First-principles data

We ran r2SCAN+rVV10//rev-vdW-DF2 on the reaction TiCp2* + H* → Ti(Cp)* + CpH* on Si-terminated C54-TiSi2(111) (remark: this method puts whole depositions too far uphill) and found that its reaction energy at infinite separation of the adsorbed species is -0.42 eV.
We ran RPBE//rev-vdW-DF2 on the step in which adsorbed MoCl$_4$ and adsorbed SiI$_3$ react to give adsorbed MoCl$_3$ and adsorbed SiClI$_3$ on Si-terminated Mo$_3$Si(110) (remark: this method puts whole depositions too far uphill) and found that its reaction energy at infinite separation of the adsorbed species is -0.10 eV.
When the reaction O-[C3H9Si]* + Mo(NtBu)2(NMe2)2 → O-Mo(NtBu)2(NMe2)* + [C3H9Si]NMe2 (Mo(NtBu)2(NMe2)2 = bis(tert-butylimido)bis(dimethylamido)molybdenum) at a full inhibitor layer of (dimethylamino)trimethylsilane (bound by SiMe3(NMe2) + H* → SiC3H9* + C2H7N; 2.8 per nm²), less one molecule per cell, on a-SiO$_2$ (4.1 OH/nm²) (supercell area of 1.45 nm²) is calculated with HSE06-D3(BJ)//r2SCAN+rVV10 (remark: not checked against measurements; one patch of a glass that a learned potential made; the slab has a lower form), the reaction energy to the adsorbed products, relative to the separated reactants is 0.98 eV and the ΔE$_r$ for non-interacting reactants going to non-interacting products is 0.36 eV.
We ran RPBE//rev-vdW-DF2 on the reaction Al(Me-amd)(CH3)* → Al(CH3)* + Me-amd* on Ni(111) (Me-amd: N,N'-dimethylacetamidinate) (remark: this method puts whole depositions too far uphill) and found that its reaction energy at infinite separation of the adsorbed species is -0.10 eV.